Calculated properties

Formula & Space group & Case & Theory & Maximum change in position of a host atom [Å] \\
\hline
orthorhombic Co1 Ti3 & Cmcm, No. 63 & $\mathrm{O_{i}}^{×}$, 24-atom simulation cell & r2SCAN & 0.611 \\
tetragonal Au1 Ga1 Sr1 Zn2 & I4mm, No. 107 & $\mathrm{Ga_{i}}^{×}$, 25-atom simulation cell & r2SCAN & 2.010 \\
tetragonal Ga3 In2 N5 & I$\bar{4}$m2, No. 119 & $\mathrm{Ga_{i}}^{×}$, 50-atom simulation cell & r2SCAN & 1.107 \\
hexagonal Co1 La1 Ni1 & P$\bar{6}$m2, No. 187 & $\mathrm{Co_{i}}^{×}$, 24-atom simulation cell & PBEsol & 0.363 \\